Computed values

crystal & method & remark & result \\
\hline
a-La0.7Ga0.3O1.5/GaN interface & r2SCAN with hybrid band edges & a learned potential made the glass; this method failed a lab check: barrier for electrons & conduction-edge offset (insulator relative to the semiconductor) 1.537 eV \\
film of Co2B(101) (I4/mcm) on SrZrN2(10-14) (R-3m) & r2SCAN+rVV10 with HSE06 band edges & this method failed a lab check: a barrier's change between two metals on one substrate & φ_Bn 0.07 eV; φ_Bp 1.08 eV \\
film of ZrSiS(001) (P4/nmm) on Rb2PaF7(20-1) (C2/c) & r2SCAN+rVV10 with HSE06 band edges & this method failed a lab check: a barrier's change between two metals on one substrate & φ_Bn 0.43 eV; φ_Bp 5.50 eV \\
film of AlB2(0001) (P6/mmm) on AlAsO4(0001) (P3_121) & r2SCAN+rVV10 with HSE06 band edges & this method failed a lab check: a barrier's change between two metals on one substrate & φ_Bn 0.98 eV; φ_Bp 5.26 eV \\